Crystal; Symmetry; System; Theory; Result
ordered Si₂.₅Ge₁.₅C(100); I-4m2, No. 119; 5.4 Å thick film; r2SCAN; near-Fermi-level density of states (DOS, window half-width ≈ 0.2 eV) 0.371 states/eV per atom
ReMoS₃Se; P3m1, No. 156; neutral v(Re), 24-atom supercell; PBE+D3(BJ); near-Fermi-level density of states (DOS, window half-width ≈ 0.4 eV) 0.314 states/eV per atom